Computed values

## Mn4Li3O8 in C2/m, #12
r2SCAN+U results
energy of formation: -2.1 eV/atom